DFT results

1. CuTiS2 [P2_1/m]: r2SCAN+rVV10 calculated band gap 0.00 eV
2. Ba2CuO3 [Immm]: r2SCAN+U volume 17.1 Å^3/atom
3. TiW7(113) surface [P4/mmm]: DFT (r2SCAN) surface energy σ 3.68 J/m²
4. HgReCl6 [R3]: r2SCAN+rVV10 volume 25.7 Å^3/atom
5. Ta4Si [P2/c]: DFT (r2SCAN) enthalpy of formation -0.33 eV per atom
6. Sc6MnNi [Pnma]: DFT (r2SCAN) mass per unit volume 3.73 g/cm³, decomposition energy (negative if stable) 59 meV/atom, atomisation energy per atom 4.10 eV per atom, density of states at the Fermi level 1.17 per eV per atom
7. Fe3Ir3Ga2B [Fmm2]: r2SCAN+rVV10 enthalpy of formation -0.19 eV per atom
8. Hf3MoN6 [P21/m]: DFT (r2SCAN) mass per unit volume 9.47 g/cm³, decomposition energy (negative if stable) 33 meV/atom, atomisation energy per atom 6.76 eV per atom
9. LaMnF6 [P2_1/c]: r2SCAN+U volume 13.8 Å^3/atom
10. AsS [C2/m]: r2SCAN+rVV10 total magnetic moment per atom 0.00 μ_B/atom
11. LaYGa2O6 [Pmc2_1]: DFT (r2SCAN) volume 11.5 Å^3/atom
12. TlAuS2 [P2/c], no spin: DFT (r2SCAN) enthalpy of formation -0.21 eV per atom
13. MgHf3Mo [P3]: DFT (r2SCAN) enthalpy of formation -0.03 eV per atom
14. iron(III) selenide(111) surface [Pmmn]: DFT (r2SCAN) (remark: may be polar) surface energy σ 0.34 J/m²
15. BiSbCl8 [P-1]: rev-vdW-DF2 volume 31.6 Å^3/atom
16. CuNiO3 [R-3]: DFT (r2SCAN) total magnetic moment per atom 0.20 μ_B/atom
17. La2MgPtSe5 [I4/mcm]: r2SCAN+rVV10 enthalpy of formation -1.46 eV per atom
18. wurtzite beryllium sulfide [P6_3mc]: DFT (r2SCAN) enthalpy of formation -1.21 eV per atom; vs observed: BeS (F-43m): formation enthalpy -56.1 kcal/mol, or -1.22 eV/atom (298 K)
19. CeCoB4 [P4/mmm]: hybrid DFT (HSE06) calculated band gap 0.00 eV
20. Na2AlO(BO3) [Pna2_1]: DFT (r2SCAN) mass per unit volume 2.49 g/cm³, atomisation energy per atom 5.43 eV per atom
21. ZnFeO2 [Cm]: r2SCAN+U spin-spiral energy gain over the lowest collinear state 0.0 meV per magnetic atom, spin rotation per unit length along the spiral propagation direction 0 ° per nm, angular deviation δθ from collinearity for the nearest twisted spin pair in the magnetic spiral 0.00 °, fraction of the spin-twist energy cost canceled by competing exchange interactions 80 %
22. Ag4TeO5 [C2/c]: DFT (r2SCAN) mass per unit volume 7.75 g/cm³, decomposition energy (negative if stable) 10 meV/atom, atomisation energy per atom 3.34 eV per atom
23. Ni2WO5 [P-1]: r2SCAN+U volume 11.9 Å^3/atom
24. YBiIrO5 [P2_1/c]: r2SCAN+rVV10 mass per unit volume 9.80 g/cm³, decomposition energy (negative if stable) 72 meV/atom, atomisation energy per atom 5.56 eV per atom, density of states at the Fermi level 0.32 per eV per atom
25. Hf2TiO6 [P321]: DFT (r2SCAN) volume 11.6 Å^3/atom
26. L12 Fe3Pt: DFT (r2SCAN) maximum local moment m_max 3.11 Bohr magnetons, saturation magnetization 2.08 T, abs(P(EF)) 77 %, energy change from FM to the most stable non-FM ordering 118 meV per magnetic atom; vs observed: ordered moment 2.7 μB (ordered fcc, for Fe), saturation moment per atom 2.2 μB (Cu3Au (L1_2) type, ordered, extrapolated to 0 K, magnetization)
27. B2 HfOs(110) surface: DFT (r2SCAN) E_vac − EF 4.54 eV
28. K2ThSb2 [Ibam], no spin: r2SCAN+rVV10 mass per unit volume 4.03 g/cm³, atomisation energy per atom 3.33 eV per atom
29. RbCuCoO2 [P21]: r2SCAN+U (remark: the magnetic order is undecided) maximum local moment m_max 2.47 Bohr magnetons, saturation magnetization 0.05 T, energy change from FM to the most stable non-FM ordering -56 meV per magnetic atom
30. Ba3SrCa4Si4 [Pm]: DFT (r2SCAN) modulus of elasticity in shear 21 GPa, Young's modulus E 53 GPa
31. CaAuSb [F-43m], anion: Sb: r2SCAN+rVV10 hydrolysis energy (forming SbH3) -0.49 eV per H₂O
32. FrNdCdPo2Te [Cmcm]: r2SCAN+rVV10 (remark: 4f moments left out) total magnetic moment per atom 0.00 μ_B/atom